{"formula": "amorphous SiO2 surface model (OH coverage = 4.1 nm⁻²)", "case": "band of the antisymmetric deformation of CH3 bonded to C (2 modes per cell) at the reacting site after the step O-H* + Si(nPr)Cl3 → O-Si(nPr)Cl2* + HCl, 1.5 nm² cell", "xc": "rev-vdW-DF2", "remark": "such values missed their lab check in r2SCAN+rVV10; one small patch, and a learned potential made the glass; the product may have lower forms", "harmonic wavenumber (intensity-weighted mean) [cm-1]": 1447}
{"formula": "NH2/H-terminated Si(100)-(2×1) (one of each per dimer, all NH2 on the same side of the dimer row)", "case": "band of the antisymmetric Si-N stretch of NH bonded to two Si (one mode per cell) at the reacting site after the step N-H* + SiMe3(NMe2) → N-SiMe3* + HNMe2, 1.2 nm² cell", "xc": "r2SCAN+rVV10", "remark": "the product may have lower forms", "harmonic wavenumber [cm-1]": 953}
{"formula": "hydroxylated (0001) surface of α-Al2O3 at a bridging OH coverage of 15.3 nm⁻²", "case": "band of the rock of CH3 bonded to N (the 3rd highest in wavenumber of 3 such; 2 modes per cell) at the reacting site after the step O-H* + SiMe2(NMe2)2 → O-SiMe2(NMe2)* + HNMe2, 1.4 nm² cell", "xc": "r2SCAN+rVV10", "remark": "such values missed their lab check in r2SCAN+rVV10; the product may have lower forms", "harmonic wavenumber (intensity-weighted mean) [cm-1]": 1091, "harmonic wavenumber with D in place of H [cm-1]": 840}